DFT results

r2SCAN gives GaAl4N2P3 [R3m, no. 160] (in the GaAl4N2As3 lattice) a ⟨dNN⟩ of 2.145 angstrom and an avg. NN distance at the P site (4 neighbors) of 2.349 angstrom.
rMS-RPBEl predicts that SrCaCu2As2 [P-3m1, no. 164] has a calculated Eg of 0.00 eV.